Calculated properties

PBEsol predicts that cubic BaZrO3 (Pm-3m) has an incompressibility of 163 GPa.